Calculated properties

| Compound | Case | Method | Remark | Result |
|---|---|---|---|---|
| a-InZnO (In:Zn = 2:1) | In atom (bonded to 5 O; to 6 O without the defect; 2.81 Å from the defect) at an O vacancy holding one H (charge +1; as H on metal; the missing O was bonded to 3 In and 1 Zn; nearest metals Zn at 2.0 Å, In at 2.1 Å, In at 2.2 Å, In at 2.8 Å and In at 3.5 Å) | r²SCAN | such values missed their lab check, which had only other elements; a learned potential made the glass; the sign means little, as η is near 1 | quadrupole coupling C_Q of ¹¹⁵In 280 MHz; field-gradient asymmetry η 0.92 |
| amorphous In-Ga-Zn oxide (In:Ga:Zn = 10:1:1) | In atom (bonded to 6 O; 3.50 Å from the defect) at an O vacancy (charge 0; the missing O was bonded to 2 Ga and 1 Zn; nearest metals Ga at 1.5 Å, Ga at 1.7 Å, Zn at 2.1 Å, Ga at 3.2 Å and In at 3.5 Å) | HSE06 on r²SCAN geometries | such values missed their lab check, which had only other elements; a learned potential made the glass; it may ionize in a larger cell | quadrupole coupling C_Q of ¹¹⁵In -243 MHz |
| a-InGaO (In:Ga = 1:1) | In atom (bonded to 5 O and 1 H; to 5 O without the defect; 2.12 Å from the defect) at an O vacancy holding two H (charge 0; as two H on metals; the missing O was bonded to 3 Ga; nearest metals Ga at 1.6 Å, Ga at 2.1 Å, Ga at 2.4 Å, In at 3.3 Å and Ga at 3.4 Å) | r²SCAN | such values missed their lab check, which had only other elements; a learned potential made the glass; includes a lasting rearrangement of the glass | quadrupole coupling C_Q of ¹¹⁵In -329 MHz; field-gradient asymmetry η 0.23 |
| amorphous-phase In2O3 | In atom (bonded to 6 O; 2.74 Å from the defect) at interstitial H (charge -1; as a hydroxyl; nearest metals In at 2.6 Å, In at 2.7 Å, In at 2.7 Å, In at 2.9 Å and In at 2.9 Å) | LAK on r²SCAN geometries | such values missed their lab check, which had only other elements; a learned potential made the glass; metals trap two of the electrons, and in HSE06 such forms are almost never as stable as charge +1; includes a lasting rearrangement of the glass; the sign means little, as η is near 1 | quadrupole coupling C_Q of ¹¹⁵In -86 MHz |
| a-InZnO (In:Zn = 5:1) | In atom (bonded to 5 O; 3.35 Å from the defect) at an O vacancy holding two H (charge +2; as one H on metal and a hydroxyl; the missing O was bonded to 2 In and 1 Zn; nearest metals Zn at 1.8 Å, In at 2.2 Å, In at 2.5 Å, In at 3.4 Å and In at 3.4 Å) | r²SCAN | such values missed their lab check, which had only other elements; a learned potential made the glass | quadrupole coupling C_Q of ¹¹⁵In 310 MHz; field-gradient asymmetry η 0.11 |
| amorphous In-Zn oxide (In:Zn = 1:1) | In atom (bonded to 5 O; to 6 O without the defect; 3.53 Å from the defect) at an O vacancy (charge +2; the missing O was bonded to 3 In and 1 Zn; nearest metals In at 2.0 Å, Zn at 2.2 Å, In at 2.4 Å, In at 2.5 Å and In at 3.5 Å) | LAK on r²SCAN geometries | such values missed their lab check, which had only other elements; a learned potential made the glass; the sign means little, as η is near 1 | quadrupole coupling C_Q of ¹¹⁵In 184 MHz |
| amorphous InGaZnO_x (In/Ga/Zn molar ratio 2/1/2) | In atom (bonded to 5 O; to 6 O without the defect; 2.69 Å from the defect) at an O vacancy (charge +2; the missing O was bonded to 2 In, 1 Ga and 1 Zn; nearest metals Zn at 2.0 Å, Ga at 2.5 Å, In at 2.6 Å, In at 2.7 Å and Ga at 2.8 Å) | r²SCAN | such values missed their lab check, which had only other elements; a learned potential made the glass | quadrupole coupling C_Q of ¹¹⁵In -203 MHz; field-gradient asymmetry η 0.44 |
| amorphous In-Ga oxide (In:Ga = 1:5) | In atom (bonded to 7 O; to 6 O without the defect; 3.41 Å from the defect) at an O vacancy with two H 3.9 and 4.1 Å away (charge 0; as two H on metals; the missing O was bonded to 3 Ga; the metals nearest to the vacant site are Ga at 2.1 Å, Ga at 2.1 Å, Ga at 2.8 Å, Ga at 2.9 Å and Ga at 2.9 Å) | r²SCAN | such values missed their lab check, which had only other elements; a learned potential made the glass; includes a lasting rearrangement of the glass; the sign means little, as η is near 1 | quadrupole coupling C_Q of ¹¹⁵In 183 MHz; field-gradient asymmetry η 0.97 |
| amorphous InGaZnO_x (In/Ga/Zn molar ratio 2/1/1) | In atom (bonded to 6 O; 3.05 Å from the defect) at interstitial H (charge -1; as a hydroxyl; nearest metals Ga at 2.2 Å, Zn at 2.3 Å, In at 2.4 Å, In at 3.0 Å and In at 3.0 Å) | LAK on r²SCAN geometries | such values missed their lab check, which had only other elements; a learned potential made the glass; it may ionize in a larger cell; metals trap two of the electrons, and in HSE06 such forms are almost never as stable as charge +1 | quadrupole coupling C_Q of ¹¹⁵In -141 MHz |
| amorphous InGaZnO_x (In/Ga/Zn molar ratio 2/3/1) | In atom (bonded to 6 O; 3.71 Å from the defect) at an O vacancy (charge 0; the missing O was bonded to 1 In and 2 Ga; nearest metals In at 1.6 Å, Ga at 1.8 Å, Ga at 2.1 Å, In at 2.9 Å and In at 3.6 Å) | r²SCAN | such values missed their lab check, which had only other elements; a learned potential made the glass | quadrupole coupling C_Q of ¹¹⁵In -180 MHz; field-gradient asymmetry η 0.07 |
| amorphous-phase InGaZnO4 | In atom (bonded to 5 O; 3.75 Å from the defect) at interstitial H (charge -1; as H on metal; nearest metals In at 1.8 Å, In at 2.2 Å, Zn at 2.4 Å, Ga at 3.1 Å and Ga at 3.3 Å) | LAK on r²SCAN geometries | such values missed their lab check, which had only other elements; a learned potential made the glass; usually not the lowest form at this charge; includes a lasting rearrangement of the glass | quadrupole coupling C_Q of ¹¹⁵In 237 MHz |
| a-InGaO (In:Ga = 3:1) | In atom (bonded to 5 O; 3.30 Å from the defect) at an O vacancy (charge 0; the missing O was bonded to 4 In; nearest metals In at 1.8 Å, In at 2.0 Å, In at 2.4 Å, In at 2.6 Å and In at 3.3 Å) | r²SCAN | such values missed their lab check, which had only other elements; a learned potential made the glass; it may ionize in a larger cell | quadrupole coupling C_Q of ¹¹⁵In -287 MHz; field-gradient asymmetry η 0.43 |
| amorphous In-Ga oxide (In:Ga = 2:1) | In atom (bonded to 6 O at 2.14 to 2.32 Å), defect-free, quenched sample 5 | HSE06 on r²SCAN geometries | such values missed their lab check, which had only other elements; a learned potential made the glass; the sign means little, as η is near 1 | quadrupole coupling C_Q of ¹¹⁵In 89 MHz |
| amorphous In-Ga oxide (In:Ga = 1:2) | In atom (with a share of the trapped electrons; neighbours O at 2.10, 2.10 and 2.19 Å; nearest metal Ga at 2.67 Å; 1.67 Å from the defect) at an O vacancy (charge 0; the missing O was bonded to 1 In and 2 Ga; nearest metals In at 1.7 Å, Ga at 1.8 Å, Ga at 2.8 Å, Ga at 3.1 Å and In at 3.3 Å) | LAK on r²SCAN geometries | such values missed their lab check, which had only other elements; a learned potential made the glass; includes a lasting rearrangement of the glass | quadrupole coupling C_Q of ¹¹⁵In -346 MHz; field-gradient asymmetry η 0.82 |
| amorphous InGaZnO_x (In/Ga/Zn molar ratio 2/1/3) | In atom (bonded to 5 O at 2.06 to 2.37 Å), pristine, quenched model 3 | r²SCAN | such values missed their lab check, which had only other elements; a learned potential made the glass | quadrupole coupling C_Q of ¹¹⁵In 195 MHz; field-gradient asymmetry η 0.40 |
| amorphous InGaZnO_x (In/Ga/Zn molar ratio 1/3/6) | In atom (bonded to 5 O at 2.06 to 2.23 Å), pristine, quenched model 5 | HSE06 on r²SCAN geometries | such values missed their lab check, which had only other elements; a learned potential made the glass | quadrupole coupling C_Q of ¹¹⁵In -159 MHz |
| amorphous InGaZnO_x (In/Ga/Zn molar ratio 1/3/2) | In atom (bonded to 5 O; to 6 O without the defect; 2.44 Å from the defect) at an O vacancy with one H 2.1 Å away (charge -1; as H on metal; the missing O was bonded to 1 In, 1 Ga and 1 Zn; the metals nearest to the vacant site are Zn at 1.5 Å, Ga at 1.6 Å, In at 2.4 Å, Ga at 3.1 Å and Zn at 3.3 Å) | LAK on r²SCAN geometries | such values missed their lab check, which had only other elements; a learned potential made the glass; the structure isn't a minimum in HSE06; metals trap two of the electrons, and in HSE06 such forms are almost never as stable as charge +1 | quadrupole coupling C_Q of ¹¹⁵In -202 MHz |
| amorphous InGaZnO_x (In/Ga/Zn molar ratio 4/1/1) | In atom (bonded to 5 O; 3.44 Å from the defect) at an O vacancy with one H 3.7 Å away (charge -1; as H on metal; the missing O was bonded to 4 In; the metals nearest to the vacant site are Ga at 1.7 Å, In at 1.7 Å, In at 1.8 Å, In at 3.2 Å and Zn at 3.6 Å) | r²SCAN | such values missed their lab check, which had only other elements; a learned potential made the glass; it may ionize in a larger cell; metals trap two of the electrons, and in HSE06 such forms are almost never as stable as charge +1 | quadrupole coupling C_Q of ¹¹⁵In 169 MHz; field-gradient asymmetry η 0.71 |
| amorphous InGaZnO_x (In/Ga/Zn molar ratio 1/4/1) | In atom (bonded to 5 O; 3.60 Å from the defect) at an O vacancy (charge +2; the missing O was bonded to 3 Ga; nearest metals Ga at 1.7 Å, Ga at 2.3 Å, Ga at 2.3 Å, Ga at 3.4 Å and Ga at 3.6 Å) | HSE06 on r²SCAN geometries | such values missed their lab check, which had only other elements; a learned potential made the glass; the sign means little, as η is near 1 | quadrupole coupling C_Q of ¹¹⁵In -205 MHz |
| amorphous InGaZnO_x (In/Ga/Zn molar ratio 3/2/1) | In atom (bonded to 6 O at 2.09 to 2.28 Å), pristine, quenched model 8 | HSE06 on r²SCAN geometries | such values missed their lab check, which had only other elements; a learned potential made the glass | quadrupole coupling C_Q of ¹¹⁵In -204 MHz |
| amorphous InGaZnO_x (In/Ga/Zn molar ratio 5/1/6) | In atom (bonded to 6 O; 2.54 Å from the defect) at interstitial H (charge -1; as a hydroxyl; nearest metals Zn at 2.4 Å, In at 2.4 Å, Zn at 2.4 Å, In at 2.5 Å and Zn at 2.9 Å) | LAK on r²SCAN geometries | such values missed their lab check, which had only other elements; a learned potential made the glass; the structure isn't a minimum in HSE06; it may ionize in a larger cell; metals trap two of the electrons, and in HSE06 such forms are almost never as stable as charge +1 | quadrupole coupling C_Q of ¹¹⁵In 191 MHz |
| a-InZnO (In:Zn = 1:3) | In atom (bonded to 6 O at 2.05 to 2.47 Å), pristine, quenched model 5 | r²SCAN | such values missed their lab check, which had only other elements; a learned potential made the glass | quadrupole coupling C_Q of ¹¹⁵In -348 MHz; field-gradient asymmetry η 0.81 |
| amorphous InGaZnO_x (In/Ga/Zn molar ratio 1/2/1) | In atom (bonded to 6 O at 2.11 to 2.38 Å) (the lower in coupling of 2 such), pristine, quenched model 7 | HSE06 on r²SCAN geometries | such values missed their lab check, which had only other elements; a learned potential made the glass | quadrupole coupling C_Q of ¹¹⁵In 147 MHz |
| a-InZnO (In:Zn = 1:2) | In atom (bonded to 6 O; 3.15 Å from the defect) at interstitial H (charge +1; as a hydroxyl; nearest metals Zn at 2.2 Å, Zn at 2.5 Å, In at 2.6 Å, In at 2.6 Å and In at 2.8 Å) | HSE06 on r²SCAN geometries | such values missed their lab check, which had only other elements; a learned potential made the glass | quadrupole coupling C_Q of ¹¹⁵In 132 MHz |
| amorphous InGaZnO_x (In/Ga/Zn molar ratio 5/1/3) | In atom (bonded to 5 O; to 6 O without the defect; 2.36 Å from the defect) at an O vacancy holding one H (charge +1; as H on metal; the missing O was bonded to 2 In and 2 Zn; nearest metals Zn at 1.9 Å, Zn at 2.0 Å, In at 2.2 Å, In at 2.4 Å and Ga at 3.3 Å) | r²SCAN | such values missed their lab check, which had only other elements; a learned potential made the glass; the sign means little, as η is near 1 | quadrupole coupling C_Q of ¹¹⁵In 189 MHz; field-gradient asymmetry η 0.98 |
| amorphous In-Ga-Zn oxide (In:Ga:Zn = 3:1:1) | In atom (bonded to 5 O; to 6 O without the defect; 2.25 Å from the defect) at an O vacancy (charge +2; the missing O was bonded to 2 In and 1 Ga; nearest metals Ga at 2.1 Å, In at 2.2 Å, In at 2.3 Å, In at 3.2 Å and Zn at 3.3 Å) | r²SCAN | such values missed their lab check, which had only other elements; a learned potential made the glass; includes a lasting rearrangement of the glass | quadrupole coupling C_Q of ¹¹⁵In -185 MHz; field-gradient asymmetry η 0.72 |